{"formula": "single Cu adatom at an A-type step on Cu(111) with Zn in every other edge site", "xc": "RPBE", "remark": "the same calculation in r2SCAN+rVV10 missed its lab check on metal adatoms; the added element's arrangement is assumed", "adatom binding energy at the foot of the step, relative to the free atom (negative if bound) [eV]": -2.816}
{"formula": "CHF₃ adsorbed on Ru(0001)-(2×2)-O with 0.25 ML O in hcp hollows", "case": "coverage 0.99 per nm², intact", "xc": "r²SCAN+rVV10", "Bader charge on the adsorbate (net, positive for electron loss) [e]": -0.02, "ΔΦ [eV]": -0.18}
{"formula": "O vacancy in amorphous In–Ga–Zn–O with a cation ratio In:Ga:Zn of 1:3:6", "case": "154-atom sample no. 3, Fermi level at the conduction band minimum, against ½O2", "xc": "HSE06 (relaxed in HSE06)", "remark": "a learned potential made the glass; not checked against measurements", "ΔE_f(min) + ΔE_m(long-range) for charge state +2 [eV]": 4.56}
{"formula": "amorphous indium zinc oxide with an atomic In:Zn ratio of 1:3", "case": "O atom (bonded to 4 Zn; 2.87 Å from the defect) at an O vacancy holding two H (charge 0; as two H on metals; the missing O was bonded to 1 In and 3 Zn; nearest metals Zn at 1.9 Å, Zn at 2.1 Å, Zn at 2.2 Å, In at 2.3 Å and Zn at 3.0 Å)", "xc": "DFT-r2SCAN", "remark": "not checked against measurements; a learned potential made the glass; with the core hole its sign may differ", "initial-state O 1s core-level shift (CLS) from the mean O binding energy in the defect-free film [eV]": -0.02, "initial-state ΔBE(O 1s) vs. the same atom without the defect [eV]": 0.04}
{"formula": "AlN", "case": "substitutional Cl impurity at the N site, charge -1, spin 1/2, about Cs symmetry", "xc": "PBEsol on HSE06 geometries", "total spin population on the Al atoms [electrons]": 0.66, "total spin population on the Cl atoms [electrons]": 0.07, "total spin population on the N atoms [electrons]": 0.27}
{"formula": "a-In–Ga–Zn–O with cation ratio In:Ga:Zn = 2:1:1", "case": "O atom (bonded to 1 In, 1 Ga and 1 Zn; 2.96 Å from the defect) at interstitial H (charge -1; as H on metal; nearest metals Zn at 1.6 Å, In at 1.8 Å, In at 3.2 Å, In at 3.4 Å and Ga at 3.5 Å)", "xc": "HSE06 on r²SCAN geometries", "remark": "such values missed their lab check; a learned potential made the glass; usually not the lowest form at this charge; includes a lasting rearrangement of the glass", "¹⁷O NMR quadrupolar coupling parameter C_Q [MHz]": 5.48}
{"formula": "SiO₂(101) surface (α-cristobalite) bearing 4.9 OH/nm² as single silanols", "case": "reaction O-Zr(NMe2)3* → O-ZrH(NMe2)2* + MeN=CH2 (β-hydride elimination; following O-H* + Zr(NMe2)4 → O-Zr(NMe2)3* + HNMe2; the grafted Zr is bonded to one O and one OH of the surface), 1.63 nm² cell", "xc": "ωB97M-V//r²SCAN+rVV10", "remark": "not checked against measurements", "ΔE to the non-interacting products (reaction energy) [eV]": 2.31, "overall reaction energy to separated products, best site found [eV]": 2.29, "ΔE(ads. products), pre-desorption reaction energy [eV]": 1.26, "energy needed to release the adsorbed product into the gas phase [eV]": 1.06}
{"formula": "free-standing (111) slab of monoclinic (P21/c) HfO₂ with 5 cation layers", "case": "at +1.5% biaxial strain, bare", "xc": "one-shot HSE06 on r²SCAN+rVV10 orbitals and geometries", "remark": "not checked against measurements; the k-mesh can miss a band edge", "E_ea relative to the bulk conduction-band edge (mean of both sides) [eV]": 2.29}
{"formula": "a-InGaZnO₄ obtained at a quenching rate of 270 K ps⁻¹", "case": "Ga atom (bonded to 5 O at 1.84 to 2.11 Å), defect-free, quenched sample 6", "xc": "LAK on r²SCAN geometries", "remark": "such values missed their lab check; a learned potential made the glass; the sign means little, as η is near 1", "NQCC C_Q for Ga-71 [MHz]": 15.7}
{"formula": "the gas-phase ion-pair formation e⁻ + BeO → Be⁺ + O⁻ + e⁻", "xc": "B2GP-PLYP-D3(BJ)//ωB97X-D3(BJ)", "remark": "not checked against measurements", "0 K thermochemical limit for the reaction [eV]": 12.15}
{"formula": "intact Hf–O bond near the amorphous HfO₂/amorphous In₂O₃ interface", "case": "2.0 Å into the amorphous HfO2 from interface 1, total charge 0, reaction: Hf-O + H2 → Hf-H + H-O", "xc": "DFT-HSE06", "remark": "one path at one site in one model; an end point may not be fully relaxed; more than one step, with one saddle converged; not checked against measurements", "energy of the transition state with respect to the neutral site plus free H₂ [eV]": 1.74}
{"formula": "fragmentation SiH₂CH₃(a) → CH₃(a) + SiH₂(a) on (210)-oriented HfSi with silicon termination (axis convention b < c < a)", "xc": "harmonic transition-state theory on r²SCAN+rVV10//rev-vdW-DF2", "remark": "the same calculation in rev-vdW-DF2 missed its lab check on barriers; the barrier may be far too high, as the path may not begin at the reactant's lowest pose", "200 °C forward rate constant, log10(k/s⁻¹)": -0.6, "300 °C forward rate constant, log10(k/s⁻¹)": 1.7, "400 °C forward rate constant, log10(k/s⁻¹)": 3.4, "log10 of the reverse rate coefficient in s⁻¹ per surface site at 300 °C, for unit coverages of the reacting species": 8.1}
{"formula": "the reaction (CH3)3CNH2* → CH3C(CH2)(CH3)NH2* + H* on Ni(111)", "xc": "rev-vdW-DF2", "remark": "not checked against measurements", "reaction energy E_rxn, non-interacting separate adsorbates [eV]": 0.15}
{"formula": "product complex of the gas-phase reaction Hf(CH3O)3Cp + SiF(OH)(OSiH3)2 → Hf(OSiF(OSiH3)2)(CH3O)2Cp + CH3OH", "case": "singlet; second reactant: a molecular model of a silanol beside a fluoride; surface modeled: silica", "xc": "ωB97M-V//ωB97X-D3(BJ)", "remark": "not checked against measurements", "enthalpy relative to the separated reactants at 298 K [kJ mol⁻¹]": -94.1}
{"formula": "zinc-blende SiGe", "case": "complex of a H interstitial and a substitutional Sn impurity at the Ge site, an ordered alloy, charge -1, C3v symmetry, local vibrational mode: the 3rd highest of 4, mostly of atoms other than the defect's H, degenerate", "xc": "DFT-r2SCAN", "remark": "the cell may be too small", "harmonic wavenumber [cm-1]": 427, "harmonic vibrational frequency (64-site supercell, single k-point) [cm-1]": 425, "harmonic LVM frequency ω with one ³⁰Si instead of ²⁸Si at a distance of 1.61 Å from the defect H atom [cm-1]": 420}
{"formula": "the reaction CH2CC* → CH2* + C2* on Si-terminated C49-TiSi2(021) (axes a < c < b)", "xc": "optB88-vdW//rev-vdW-DF2", "remark": "the same calculation in rev-vdW-DF2 missed its lab check", "energy barrier for the surface reaction from the adsorbed initial state [eV]": 1.18}
{"formula": "amorphous Al₂O₃ with 7.2 OH/nm²", "case": "reaction O-H* + MoCp2H2 → O-MoH2(C5H5)* + CpH (MoCp2H2 = bis(cyclopentadienyl)dihydridomolybdenum), 1.11 nm² cell", "xc": "HSE06-D3(BJ)//r²SCAN+rVV10", "remark": "not checked against measurements; one patch of a glass that a learned potential made; the slab has a lower form", "energy change of reaction from isolated reactants to adsorbed products [eV]": 0.03, "energy of the separated products relative to the separated reactants [eV]": 0.65, "energy cost of desorbing the volatile by-product [eV]": 0.62}
{"formula": "reaction Mo((CH3)3CN)2Cl2* → Mo(CH3C(CH2)(CH3)N)((CH3)3CN)Cl2* + H* on Mo(110)", "xc": "optB88-vdW//rev-vdW-DF2", "remark": "the same calculation in rev-vdW-DF2 missed its lab check; it probably has a faster way to split", "energy barrier for the surface reaction from the adsorbed initial state [eV]": 0.81, "E_a,app (from the gas-phase reactant) [eV]": -4.73}
{"formula": "the gas-phase reaction Sn(NEtMe)4 → SnH(NEtMe)3 + MeN=CHMe", "xc": "transition-state theory on PBE0-D3(BJ)", "remark": "not checked against measurements", "decadic logarithm of k∞ in s⁻¹ at a temperature of 200 °C": -10.4, "decadic logarithm of k∞ in s⁻¹ at a temperature of 300 °C": -6.3, "decadic logarithm of k∞ in s⁻¹ at a temperature of 400 °C": -3.4}
{"formula": "HCHO* → HCO* + H* on Al/Rh-terminated RhAl(110)", "xc": "RPBE//rev-vdW-DF2", "remark": "not checked against measurements", "reaction energy E_rxn, non-interacting separate adsorbates [eV]": -0.32}
{"formula": "the reaction COH* → CO* + H* on Si-terminated MnP-type RhSi(011) (axes b < a < c)", "xc": "harmonic transition-state theory on rev-vdW-DF2", "remark": "this method missed its lab check on barriers", "200 °C forward rate constant, log10(k/s⁻¹)": 11.1, "300 °C forward rate constant, log10(k/s⁻¹)": 11.4, "400 °C forward rate constant, log10(k/s⁻¹)": 11.6, "log10 of the reverse rate coefficient in s⁻¹ per surface site at 300 °C, for unit coverages of the reacting species": -2.1}
{"formula": "the reaction SiHCl3* → SiHCl2* + Cl* on Si-terminated IrSi(011) (axes b < a < c)", "xc": "harmonic transition-state theory on RPBE//rev-vdW-DF2", "remark": "the path may rise further; only an estimate, as no saddle converged", "log10 of the reverse rate coefficient in s⁻¹ per surface site at 300 °C, for unit coverages of the reacting species": -2.0, "log10 of the reaction probability per incident gas molecule at 300 °C": -7.8}
{"formula": "bare Ir(111)", "case": "ordered monolayer of the carboxylic acid C19H38O2 (R-COOH → RCOO* + ½ H2, R = octadecyl), 5.24 molecules per nm², 1 per cell", "xc": "rev-vdW-DF2", "remark": "not checked against measurements; a thicker slab probably binds a little more strongly", "per-molecule reaction energy ΔE_r (from the uncoated surface and gaseous reactant, ΔE_r < 0 favorable) [eV]": -2.09, "areal reaction energy ΔE/A (uncoated surface and gas as reference, ΔE < 0 favorable) [eV/nm²]": -10.9}
{"formula": "bare tungsten(110)", "case": "reaction HfCl4 → HfCl3* + Cl* at a full inhibitor layer of N,N-dimethylaniline (bound by PhNMe2 → C8H10N* + ½ H2; 2.0 per nm²), 1.48 nm² cell, gas at 10 Pa", "xc": "transition-state theory on rev-vdW-DF2//r²SCAN+rVV10", "remark": "not checked against measurements; with estimated vibrations", "Arrhenius activation energy referenced to the adsorbed state at 250 °C [eV]": 0.22, "log10(k/s⁻¹) from the adsorbed state at 250 °C": 11.0, "log10 of the backward rate constant (s⁻¹) at 250 °C": 12.1, "log10 of the forward rate per site in s⁻¹ at 250 °C, ignoring the reverse reaction": 4.0}
{"formula": "F interstitial in 2:1:2 (In:Ga:Zn) amorphous In-Ga-Zn oxide", "case": "at a site where it rests at charge -1 as a fluoride ion, with F bonded to In at 2.12 Å, Zn at 2.39 Å, In at 2.48 Å, Fermi level at the conduction band minimum, against ½F2", "xc": "DFT-r2SCAN", "remark": "a learned potential made the glass; not checked against measurements; one site in one model", "formation energy in charge state -1 [eV]": -3.34}
{"formula": "yttrium-doped Hf₀.₅Zr₀.₅O₂ in the polar Pca2_1 phase, Y on 12.5% of cation sites with compensating V_O on 3.12% of O sites", "case": "(001) film at +2% biaxial strain, one quasi-random Hf14Zr14Y4O62 cell", "xc": "r²SCAN+rVV10", "mean net Bader charge of Y [e]": 2.25, "mean net Bader charge of Hf [e]": 2.72, "mean net Bader charge of Zr [e]": 2.68, "mean net Bader charge of O [e]": -1.37}
{"formula": "unsupported (001) nanosheet comprising 6 cationic layers of orthorhombic Pca21-ZrO₂", "case": "polar axis c, 1×2 cell, with 2 × (OH⁻ added on the positive face and H⁺ added on the negative face), doped with 1 Si for Zr per 53 Å² cell, dopants in the outermost cation layer at the polarization's positive face", "xc": "r²SCAN+rVV10", "remark": "not checked against measurements; sensitive to the arrangement of H; the k-mesh can miss a band edge", "ionization potential of the positively poled surface [eV]": 6.75, "ionisation energy at the polarisation's negative face [eV]": 5.88, "electron affinity (positive polarization face) [eV]": 2.56, "P− surface electron affinity [eV]": 1.69, "calculated energy gap (counting any surface states) [eV]": 4.2}
{"formula": "bare NiAl(110)", "case": "surface Al atom (bonded to 6 Ni and 4 Al, and to Cl of the adsorbate; level with the adsorbate-free surface's top heavy atom; one of 3 alike) beside reacted PCl3 (split into P (on Al and Ni) and 3 × Cl (on Al and Ni)), coverage 1.08 per nm²", "xc": "r²SCAN ΔSCF on r²SCAN+rVV10 geometries", "remark": "its lab check passed, but had no case like this; its calibration, in a metal, may not carry over; other products may be lower", "binding energy of the Al 2p3/2 photoemission line (zero at the Fermi level, calibrated using one measured line) [eV]": 72.80}
{"formula": "the reaction MoO2(NH2)Br* + H* → MoO2(NH2)* + HBr* on Mo/N-terminated β-Mo2N(001)", "xc": "harmonic transition-state theory on optB88-vdW//rev-vdW-DF2", "remark": "the same calculation in rev-vdW-DF2 missed its lab check on barriers; the program warned about an electronic state; probably too high; no saddle, and the path may rise further", "log10 k_fwd (s⁻¹ per site, unit coverages) at 200 °C": -11.5, "log10 k_fwd (s⁻¹ per site, unit coverages) at 300 °C": -6.9, "log10 k_fwd (s⁻¹ per site, unit coverages) at 400 °C": -3.7}
{"formula": "LaRh₂Si₂", "sg": "I4/mmm", "case": "r2SCAN structure", "xc": "DFT-HSE06", "ballistic conductance per unit area across the (001) plane [×10¹⁵ S/m²]": 0.549, "ballistic conductance per unit area across the (100) plane [×10¹⁵ S/m²]": 0.336, "ballistic conductance per unit area across the (110) plane [×10¹⁵ S/m²]": 0.325, "ballistic conductance per unit area across the (101) plane [×10¹⁵ S/m²]": 0.384, "ballistic conductance per unit area across the (111) plane [×10¹⁵ S/m²]": 0.356}
{"formula": "amorphous Si₃N₄ with 4.3 NH₂ and 4.3 NH per 100 Å² of surface", "case": "reaction N-[C2H6ClSi]* + Hf(NMe2)4 → N-Hf(NMe2)3* + [C2H6ClSi]NMe2 (Hf(NMe2)4 = tetrakis(dimethylamido)hafnium) at a full inhibitor layer of dichlorodimethylsilane (bound by SiMe2Cl2 + H* → SiC2H6Cl* + HCl; 2.6 per nm²), less one molecule per cell,, 1.16 nm² cell", "xc": "r²SCAN+rVV10", "remark": "not checked against measurements; its edge-sharing tetrahedra may be unusually reactive; one patch of a glass that a learned potential made; the slab has a lower form", "energy change of reaction from isolated reactants to adsorbed products [eV]": 1.56, "energy of the separated products relative to the separated reactants [eV]": -0.14}
{"formula": "D1a MoNi₄", "case": "r2SCAN structure", "xc": "LAK + Boltzmann transport with a constant relaxation time", "remark": "the same calculation in r2SCAN missed its lab check on Hall coefficients for a constant mean free path", "ordinary R_H (B ∥ a, B → 0, 295 K) [×10⁻¹⁰ m³/C]": 3.62, "low-field ordinary Hall coefficient R_H at 295 K for B ∥ c [×10⁻¹⁰ m³/C]": 0.966, "directional mean of the ordinary Hall coefficient for ω_cτ ≪ 1 at 295 K (R_H < 0 for electrons) [×10⁻¹⁰ m³/C]": 2.73}